Calculated properties

* Ba3Sc2O7 (I4/mmm): DFT (r2SCAN) reflectivity at 450 nm 5 %, reflectivity at 550 nm 4 %, reflectivity at 633 nm 6 %, reflectivity at 650 nm 6 %
* BaGa12Ir6 (R-3m): DFT (r2SCAN) reflectivity at 450 nm 47 %, reflectivity at 550 nm 49 %, reflectivity at 633 nm 45 %, reflectivity at 650 nm 45 %